Compound & System & Theory & Remark & Energy relative to the bulk rutile (P42/mnm) phase [meV per cation] & Energy of the crystal that it was cut from relative to the bulk rutile (P42/mnm) phase [meV per cation] \\
\hline
Pbcn TiO$_{2}$ (110) slab model (α-PbO$_{2}$ prototype, 3 cation layers, no substrate) & indexed on a 4.5 × 5.5 × 4.9 Å cell, bare & one-shot HSE06 on r2SCAN+rVV10 orbitals and geometries & not checked against measurements; these methods wrongly put other TiO2 phases below rutile & 337.6 & -8.7 \\